{"formula": "CsTlCoBr4", "sg": "P2_1/m", "xc": "HSE06", "sizes of the largest moments within atomic spheres (Co) [μB]": 2.59}
{"formula": "Na2MnSiO4(CO3)", "sg": "P2_1/m", "xc": "HSE06", "sizes of the largest moments within atomic spheres (Mn) [μB]": 2.63}
{"formula": "C22H16CuN10O6", "sg": "P-1", "xc": "HSE06", "sizes of the largest moments within atomic spheres (Cu) [μB]": 0.74}
{"formula": "Rb2UBr4F2", "sg": "C2/m", "xc": "HSE06", "sizes of the largest moments within atomic spheres (U) [μB]": 1.59}